First-principles data

DFT (r2SCAN) run on CaPd4ZnSb2 (space group R-3m) finished: EFG tensor eigenvalue Vzz for Ca = -0.21 ×10²¹ V/m², EFG asymmetry (Ca) = 0.00, absolute value of eQV_zz/h at the calcium nucleus = 0.211 MHz, highest ν_NQR(Ca) = 0.045 MHz, EFG tensor eigenvalue Vzz for Zn = -0.80 ×10²¹ V/m², EFG asymmetry (Zn) = 0.00
DFT (r2SCAN) run on K2Pb2O3 (space group I2_13, cubic) finished: EFG tensor eigenvalue Vzz for K = 0.94 ×10²¹ V/m², EFG asymmetry (K) = 0.00, absolute value of eQV_zz/h at the potassium nucleus = 1.37 MHz, highest ν_NQR(K) = 0.687 MHz, EFG tensor eigenvalue Vzz for Pb = -30.4 ×10²¹ V/m², EFG asymmetry (Pb) = 0.00
DFT (r2SCAN) run on PdAu2In2 (space group R-3m, rhombohedral) finished: EFG tensor eigenvalue Vzz for Pd = -2.71 ×10²¹ V/m², EFG asymmetry (Pd) = 0.00, absolute value of eQV_zz/h at the palladium nucleus = 43.2 MHz, highest ν_NQR(Pd) = 13.0 MHz, EFG tensor eigenvalue Vzz for In = 7.31 ×10²¹ V/m², EFG asymmetry (In) = 0.00
DFT (r2SCAN) run on LiSc2Cl6 (space group R3, rhombohedral) finished: EFG tensor eigenvalue Vzz for Li = -0.016 ×10²¹ V/m², EFG asymmetry (Li) = 0.00, absolute value of eQV_zz/h at the lithium nucleus = 0.016 MHz, highest ν_NQR(Li) = 0.008 MHz
DFT (r2SCAN) run on La2Mg4NiPt (space group Amm2, orthorhombic) finished: EFG tensor eigenvalue Vzz for Ni = 5.87 ×10²¹ V/m², EFG asymmetry (Ni) = 0.45, absolute value of eQV_zz/h at the nickel nucleus = 23.0 MHz, highest ν_NQR(Ni) = 11.9 MHz
DFT (r2SCAN) run on Y2Ge3 (space group P4/mbm, tetragonal) finished: EFG tensor eigenvalue Vzz for Y = 6.58 ×10²¹ V/m², EFG asymmetry (Y) = 0.50
DFT (r2SCAN) run on KNd(SO4)2 (space group P2_1/c, monoclinic) finished: EFG tensor eigenvalue Vzz for K = -0.91 ×10²¹ V/m², EFG asymmetry (K) = 0.89, absolute value of eQV_zz/h at the potassium nucleus = 1.33 MHz, highest ν_NQR(K) = 0.748 MHz
r2SCAN+U run on Ra2CrNbO6 (space group Fm-3m, cubic) finished: EFG tensor eigenvalue Vzz for Nb = -0.038 ×10²¹ V/m², EFG asymmetry (Nb) = 0.00, absolute value of eQV_zz/h at the niobium nucleus = 0.297 MHz, highest ν_NQR(Nb) = 0.050 MHz, EFG tensor eigenvalue Vzz for O = 4.93 ×10²¹ V/m², EFG asymmetry (O) = 0.01